When an O atom (bonded to 2 In and 1 Ga at 1.87 to 2.13 Å) in a-InGaZnO4 (low density, 5.24 g/cc) (defect-free, quenched sample 7) is calculated with HSE06 on r²SCAN geometries (remark: such values missed their lab check; a learned potential made the glass), the quadrupole coupling C_Q of ¹⁷O is 3.67 MHz.